First-principles data

YInO3 (space group P63cm) by a search for surface states (r2SCAN) → theoretical band gap narrowing due to unoccupied surface states 0.00 eV, theoretical in-gap extent of occupied surface states above the bulk VBM 0.14 eV, theoretical portion of the bandgap spanned by surface states 0.14 eV
magnesium molybdenum nitride (Mg3MoN4) (space group Pmn2_1) by a search for surface states (r2SCAN) (remark: may differ on a face or cut of like energy) → theoretical band gap narrowing due to unoccupied surface states 0.17 eV, theoretical in-gap extent of occupied surface states above the bulk VBM 0.33 eV, theoretical portion of the bandgap spanned by surface states 0.51 eV
ordered Ga0.5Al0.5Sb (space group R3m) by a search for surface states (r2SCAN+rVV10) (remark: may differ on a face or cut of like energy) → theoretical band gap narrowing due to unoccupied surface states 0.00 eV, theoretical in-gap extent of occupied surface states above the bulk VBM 0.00 eV, theoretical portion of the bandgap spanned by surface states 0.00 eV
T2-Al2MgC2 by a search for surface states (r2SCAN) → theoretical band gap narrowing due to unoccupied surface states 0.06 eV, theoretical in-gap extent of occupied surface states above the bulk VBM 0.00 eV, theoretical portion of the bandgap spanned by surface states 0.06 eV
pyrochlore In2Ge2O7 by a search for surface states (r2SCAN) → theoretical band gap narrowing due to unoccupied surface states 0.00 eV, theoretical in-gap extent of occupied surface states above the bulk VBM 0.33 eV, theoretical portion of the bandgap spanned by surface states 0.33 eV
YSrSi4N7 (space group P6_3mc) by a search for surface states (r2SCAN) → theoretical band gap narrowing due to unoccupied surface states 0.29 eV, theoretical in-gap extent of occupied surface states above the bulk VBM 0.29 eV, theoretical portion of the bandgap spanned by surface states 0.58 eV
strontium zirconium oxide (Sr3Zr2O7) (space group I4/mmm) by a search for surface states (r2SCAN) → theoretical band gap narrowing due to unoccupied surface states 0.06 eV, theoretical in-gap extent of occupied surface states above the bulk VBM 0.00 eV, theoretical portion of the bandgap spanned by surface states 0.06 eV
indium niobium oxide (InNbO4) (space group P2/c) by a search for surface states (r2SCAN) → theoretical band gap narrowing due to unoccupied surface states 0.07 eV, theoretical in-gap extent of occupied surface states above the bulk VBM 0.00 eV, theoretical portion of the bandgap spanned by surface states 0.07 eV